Computed values

1. Zr₂ZnN (Cmcm): PBEsol formation energy -1.15 eV/atom
2. Ba2TeSe2 (I4/mmm): LDA formation energy -1.74 eV/atom
3. Ag₈Cu (P-3m1): SevenNet-l3i5 (machine-learned potential) formation energy 0.03 eV/atom
4. Cs₂Cu₂HfSe₄ (P1): SCAN+rVV10 (remark: doubtful: it includes the strain energy of another functional's geometry) formation energy -1.01 eV/atom
5. TiCo₂Ni (I-4m2): RPA@PBEsol (remark: doubtful: it includes the strain energy of another functional's geometry) formation energy -0.22 eV/atom
6. Pb₄Sn₂SeTe₅ (P3m1): LDA formation energy -0.35 eV/atom
7. C₄H₂₄Cl₂N₈NiO₈Te₄ (P-1): LDA (remark: doubtful: it includes the strain energy of another functional's geometry) formation energy -0.40 eV/atom
8. Ba₃SiS (Imma): PBEsol formation energy -0.96 eV/atom
9. W₂Pt₃ (I4/mmm): SCAN (remark: doubtful: it includes the strain energy of another functional's geometry) formation energy -0.33 eV/atom
10. Mn₄GeC₂As (P-6m2): r2SCAN (remark: doubtful) formation energy -0.08 eV/atom
11. La2MnAlO6 (P4/mmm): PBEsol (remark: doubtful) formation energy -3.00 eV/atom
12. Cd₃Mg₂S₄Se (Imm2): SOGGA (remark: doubtful: it includes the strain energy of another functional's geometry) formation energy -0.84 eV/atom